{"formula": "Pb7SeTe6", "sg": "#2", "case": "Vac_Pb^× defect (site 1 of 4), 28-atom supercell, elemental reference states", "xc": "TPSS", "remark": "doubtful: it includes the strain energy of another functional's geometry", "formation enthalpy [eV]": 1.98}
{"formula": "PdAu3", "sg": "#25", "case": "Vac_Au^× defect (site 3 of 3), 32-atom cell, Pd-rich growth conditions", "xc": "PET-MAD-S 1.6 (machine-learned potential)", "formation enthalpy [eV]": 0.87}
{"formula": "Nb5SnGe2", "sg": "Fmmm", "case": "neutral Ge vacancy (site 1 of 2), 32-atom cell, from the pure elements", "xc": "r²SCAN+D3(BJ)-ATM", "formation enthalpy [eV]": 3.00}
{"formula": "IrRhCo2", "sg": "#119", "case": "Co_Ir^× defect, 36-atom supercell, elemental reference states", "xc": "PET-OMat-S (machine-learned potential)", "formation enthalpy [eV]": 0.18}
{"formula": "indium arsenide (InAs)", "sg": "#136", "case": "Vac_In^× defect, 32-atom cell, In-rich growth conditions", "xc": "SOGGA", "remark": "doubtful", "formation enthalpy [eV]": 3.24}
{"formula": "SrPtAl2", "sg": "#166", "case": "B_i^× defect, 32-atom supercell, elemental reference states", "xc": "PBEsol", "formation enthalpy [eV]": 0.64}
{"formula": "La2Pd6Zn", "sg": "#164", "case": "Vac_Pd^× defect, 27-atom supercell, elemental reference states", "xc": "PBEsol", "formation enthalpy [eV]": 1.52}
{"formula": "ScPd5In2", "sg": "#139", "case": "Vac_In^× defect, 32-atom supercell, elemental reference states", "xc": "HSE06", "remark": "doubtful: it includes the strain energy of another functional's geometry", "formation enthalpy [eV]": 1.41}
{"formula": "La2YLuO6", "sg": "#14", "case": "Vac_O^× defect (site 3 of 3), 40-atom supercell, elemental reference states", "xc": "HSE06", "formation enthalpy [eV]": 6.64}
{"formula": "Ca2YAgSe4", "sg": "P2/m", "case": "neutral Ca vacancy (site 2 of 2), 32-atom cell, from the pure elements", "xc": "r2SCAN", "remark": "doubtful", "formation enthalpy [eV]": 5.62}
{"formula": "Na2LiTlCl6", "sg": "#146", "case": "Na_Tl^× defect, 40-atom supercell, elemental reference states", "xc": "HSE06", "remark": "doubtful: it includes the strain energy of another functional's geometry", "formation enthalpy [eV]": 1.49}
{"formula": "SrYIr4", "sg": "#216", "case": "Y_Ir^× defect, 24-atom supercell, elemental reference states", "xc": "PBEsol", "formation enthalpy [eV]": 1.14}
{"formula": "Cs2Li2ThSe4", "sg": "#12", "case": "Vac_Se^× defect (4-fold site), 27-atom supercell, elemental reference states", "xc": "r2SCAN", "formation enthalpy [eV]": 5.03}
{"formula": "Ga4BAs5", "sg": "I-4", "case": "neutral As vacancy (next to 4 Ga), 40-atom cell, from the pure elements", "xc": "AM05", "remark": "doubtful: it includes the strain energy of another functional's geometry", "formation enthalpy [eV]": 2.87}
{"formula": "Ga7As4Sb3", "sg": "Cm", "case": "neutral Ga vacancy (site 3 of 7), 28-atom cell, from the pure elements", "xc": "PET-OMat-S (machine-learned potential)", "formation enthalpy [eV]": 2.46}
{"formula": "Ca2Ni4ZnP3", "sg": "P-4m2", "case": "neutral P-on-Ni antisite (site 1 of 3), 30-atom cell, from the pure elements", "xc": "PET-OMat-S (machine-learned potential)", "formation enthalpy [eV]": 1.78}
{"formula": "Ba7Sb4O", "sg": "#12", "case": "Vac_Sb^× defect (8-fold site), 36-atom supercell, elemental reference states", "xc": "PET-OMat-S (machine-learned potential)", "formation enthalpy [eV]": 3.20}
{"formula": "Y4Rh3Pt", "sg": "#123", "case": "Vac_Rh^× defect (site 2 of 3), 32-atom supercell, elemental reference states", "xc": "r2SCAN", "formation enthalpy [eV]": 1.32}
{"formula": "Y8Bi3SbTe4", "sg": "R-3m", "case": "neutral B interstitial, 32-atom cell, from the pure elements", "xc": "MACE-MPA-0 (machine-learned potential)", "formation enthalpy [eV]": 2.27}
{"formula": "Au4Ag5InSn2", "sg": "#156", "case": "Vac_Au^× defect (site 1 of 4), 48-atom supercell, elemental reference states", "xc": "HSE06", "remark": "doubtful: it includes the strain energy of another functional's geometry", "formation enthalpy [eV]": 0.74}
{"formula": "CaRu2C2", "sg": "I4/mmm", "case": "neutral Ca-on-Ru antisite, 25-atom cell, from the pure elements", "xc": "PET-OMAD-S (machine-learned potential)", "remark": "doubtful", "formation enthalpy [eV]": 1.53}
{"formula": "Pb3SSeTe", "sg": "P3m1", "case": "neutral Pb-on-Te antisite (site 1 of 2), 36-atom cell, from the pure elements", "xc": "LDA", "remark": "doubtful: it includes the strain energy of another functional's geometry", "formation enthalpy [eV]": 2.29}
{"formula": "Mg9LaRh3", "sg": "#2", "case": "Vac_Mg^× defect (next to 1 La, 6 Mg and 3 Rh), 26-atom supercell, elemental reference states", "xc": "PBEsol", "formation enthalpy [eV]": 0.87}
{"formula": "CuInAl4O8", "sg": "#216", "case": "Cu_In^× defect, 56-atom supercell, elemental reference states", "xc": "MACE-MPA-0 (machine-learned potential)", "formation enthalpy [eV]": 1.15}